Calculated properties

GaInZnO4 [R3m], Co at the In position (Co(In)), ordered model, neutral by DFT-r2SCAN → displacement of Co from the lattice site 0.03 Å